[r2SCAN-D4//ωB97X-D3(BJ)] the gas-phase dissociative electron attachment e⁻ + InMe(iBu) → In(iBu)⁻ + CH3 (remark: not checked against measurements): thermochemical threshold energy at 0 K = 0.72 eV
[PBE0-D3(BJ)//ωB97X-D3(BJ)] AsBr3⁺ + O + 2e⁻ channel in electron ionization of gaseous AsOBr3 (remark: not checked against measurements): thermochemical threshold energy at 0 K = 12.55 eV
[ωB97M-V//ωB97X-D3(BJ)] gas-phase ion-pair formation e⁻ + TaCl5(NCMe) → TaCl4(NCMe)⁺ + Cl⁻ + e⁻, NCMe: acetonitrile (remark: not checked against measurements): thermochemical threshold energy at 0 K = 6.45 eV
[CCSD(T)//ωB97X-D3(BJ)] the gas-phase dissociative ionization e⁻ + POBr2 → PBr2⁺ + O + 2 e⁻ (remark: not checked against measurements): thermochemical threshold energy at 0 K = 13.21 eV
[PBE0-D3(BJ)//ωB97X-D3(BJ)] dissociative electron attachment to gas-phase GeF2(NH2) yielding F⁻ and GeF(NH2) (remark: not checked against measurements): thermochemical threshold energy at 0 K = -0.09 eV
[B2GP-PLYP-D3(BJ)//ωB97X-D3(BJ)] the gas-phase dissociative ionization e⁻ + MgH(NHMe) → MgH + NHMe⁺ (rearranged) + 2 e⁻ (remark: not checked against measurements): thermochemical threshold energy at 0 K = 9.15 eV
[PBE0-D3(BJ)//ωB97X-D3(BJ)] TiCl3(PH3) + Cl⁺ + 2e⁻ channel in the electron ionization of gas-phase TiCl4(PH3) (remark: not checked against measurements): thermochemical threshold energy at 0 K = 16.25 eV
[r2SCAN-D4//ωB97X-D3(BJ)] the gas-phase ion-pair formation e⁻ + PdMe → Pd⁺ + CH3⁻ + e⁻ (remark: not checked against measurements): thermochemical threshold energy at 0 K = 10.55 eV
[B2GP-PLYP-D3(BJ)//ωB97X-D3(BJ)] gas-phase dissociative ionization e⁻ + SnMe2I → SnMe2 + I⁺ + 2 e⁻ (remark: not checked against measurements): thermochemical threshold energy at 0 K = 12.13 eV
[ωB97M-V//ωB97X-D3(BJ)] fragmentation of an isolated InH2(OH2) molecule into InH2⁻ and H2O upon electron attachment (remark: not checked against measurements): thermochemical threshold energy at 0 K = -1.01 eV
[CCSD(T)//ωB97X-D3(BJ)] the gas-phase dissociative ionization e⁻ + InCl2(OMe) → InCl2⁺ + OCH3 + 2 e⁻ (remark: not checked against measurements): thermochemical threshold energy at 0 K = 11.11 eV
[B2GP-PLYP-D3(BJ)//ωB97X-D3(BJ)] electron-impact ion-pair formation of N⁺ and Br⁻ from gas-phase NBr (remark: not checked against measurements): thermochemical threshold energy at 0 K = 13.30 eV
[B2GP-PLYP-D3(BJ)//ωB97X-D3(BJ)] gas-phase CO⁺ formation via e⁻ + IrBr(CO)2 → IrBr(CO) + CO⁺ + 2e⁻ (remark: not checked against measurements; includes a large, rough spin-orbit shift): thermochemical threshold energy at 0 K = 16.86 eV
[PBE0-D3(BJ)//ωB97X-D3(BJ)] gas-phase dissociative ionization e⁻ + BCl2(OEt) → BCl(OEt) + Cl⁺ + 2 e⁻ (remark: not checked against measurements): thermochemical threshold energy at 0 K = 18.05 eV
[r2SCAN-D4//ωB97X-D3(BJ)] dissociative electron attachment to gas-phase TaOCl2 yielding O⁻ and TaCl2 (remark: not checked against measurements; a ground state's spin is unsure): thermochemical threshold energy at 0 K = 6.75 eV
[ωB97M-V//ωB97X-D3(BJ)] gas-phase dissociative ionization e⁻ + Fe(chd)(CO)2 → Fe(chd)(CO) + CO⁺ + 2 e⁻, chd: 1,3-cyclohexadiene (remark: not checked against measurements; the double hybrid and the other functionals disagree; a ground state's spin is unsure; spin-contaminated): thermochemical threshold energy at 0 K = 15.26 eV